Calculations on Si in Fd-3m (in tension along [211], other stresses relaxed) with r2SCAN yield a true tensile stress at 1% strain of 1.73 GPa, a true tensile stress at 2.5% strain of 4.28 GPa, a true tensile stress at 5% strain of 8.26 GPa, a true tensile stress at 7.5% strain of 12.0 GPa, a true tensile stress at 10% strain of 15.2 GPa and a true tensile stress at 12.5% strain of 18.0 GPa.
Calculations on cubic iridium in #225 (in uniaxial strain normal to (100), lateral lattice held) with RPBE (remark: past the first instability in r2SCAN) yield a true tensile stress at 30% strain of 49.3 GPa.
Calculations on an ordered alloy with Y on 1 of 2 Al sites in AlN in P63mc (wurtzite structure, neutral AlYN2 cell of symmetry P3m1, Y fills whole (0001) planes, in tension along [0001], other stresses relaxed) with r2SCAN yield a true tensile stress at 15% strain of 25.1 GPa, a true tensile stress at 17.5% strain of 26.3 GPa, a true tensile stress at 20% strain of 26.0 GPa and a true tensile stress at 22.5% strain of 23.9 GPa.
Calculations on hexagonal gallium nitride in #186 (wurtzite structure, in uniaxial strain normal to (10-10), lateral lattice held) with r2SCAN yield a true tensile stress at 16.2% strain of 37.3 GPa, a true tensile stress at 18% strain of 36.4 GPa and a true tensile stress at 21% strain of 25.4 GPa.
With RPBE, we obtain for cubic gallium arsenide in #216 (under a constant hydrostatic pressure of 8 GPa, in tension along [111], other stresses relaxed, stress and strain counted from the hydrostatic state) a true tensile stress at 15% strain of 17.0 GPa, a true tensile stress at 17.5% strain of 18.2 GPa, a true tensile stress at 20% strain of 18.7 GPa, a true tensile stress at 21.3% strain of 18.8 GPa, a true tensile stress at 22.5% strain of 18.7 GPa and a true tensile stress at 23.8% strain of 18.5 GPa.
With r2SCAN, we obtain for trigonal silica in #152 (α-quartz structure, in tension along [10-10], other stresses relaxed) a true tensile stress at 1% strain of 0.79 GPa, a true tensile stress at 2.5% strain of 1.90 GPa, a true tensile stress at 5% strain of 3.76 GPa, a true tensile stress at 7.5% strain of 6.21 GPa, a true tensile stress at 8.8% strain of 7.98 GPa and a true tensile stress at 10% strain of 9.90 GPa.
With PBEsol, we obtain for cubic indium phosphide in #216 (in tension along [210], other stresses relaxed) a true tensile stress at 15% strain of 9.74 GPa, a true tensile stress at 17.5% strain of 10.7 GPa, a true tensile stress at 20% strain of 11.2 GPa, a true tensile stress at 21% strain of 11.3 GPa and a true tensile stress at 22.5% strain of 11.3 GPa.
Calculations on cubic niobium nitride in #225 (in tension along [110], other stresses relaxed) with RPBE (remark: in r2SCAN the structure is unstable, or nearly so, even before it's strained) yield a true tensile stress at 1% strain of 2.17 GPa, a true tensile stress at 2.5% strain of 5.80 GPa, a true tensile stress at 5% strain of 10.3 GPa, a true tensile stress at 6.2% strain of 12.0 GPa, a true tensile stress at 6.9% strain of 12.3 GPa and a true tensile stress at 7.5% strain of 12.2 GPa.
With PBEsol, we obtain for cubic germanium in #227 (in tension along [221], other stresses relaxed) a true tensile stress at 15% strain of 12.0 GPa, a true tensile stress at 17.5% strain of 12.2 GPa, a true tensile stress at 20% strain of 12.1 GPa and a true tensile stress at 22.5% strain of 10.5 GPa.
Calculations on cubic copper in #225 (in uniaxial strain normal to (100), lateral lattice held) with RPBE yield a true tensile stress at 1.2% strain of 1.78 GPa, a true tensile stress at 3% strain of 4.28 GPa, a true tensile stress at 6% strain of 7.98 GPa, a true tensile stress at 9% strain of 11.1 GPa, a true tensile stress at 12% strain of 13.7 GPa and a true tensile stress at 15% strain of 15.8 GPa.
Calculations on cubic molybdenum in #229 (in tension along [210], other stresses relaxed) with r2SCAN yield a true tensile stress at 1% strain of 3.22 GPa, a true tensile stress at 2.5% strain of 7.96 GPa, a true tensile stress at 5% strain of 15.1 GPa, a true tensile stress at 7.5% strain of 21.0 GPa, a true tensile stress at 10% strain of 25.2 GPa and a true tensile stress at 12.5% strain of 27.1 GPa.
Calculations on hexagonal silicon carbide in #186 (4H polytype, in tension along [10-11], other stresses relaxed) with PBEsol yield a true tensile stress at 1% strain of 4.32 GPa, a true tensile stress at 2.5% strain of 10.6 GPa, a true tensile stress at 5% strain of 20.2 GPa, a true tensile stress at 7.5% strain of 28.9 GPa, a true tensile stress at 10% strain of 36.3 GPa and a true tensile stress at 12.5% strain of 42.6 GPa.
Calculations on TaN in P-6m2 (WC-type structure, under a constant hydrostatic tension of 2 GPa, in tension along [0001], other stresses relaxed, stress and strain counted from the hydrostatic state) with PBEsol yield a true tensile stress at 15% strain of 83.8 GPa.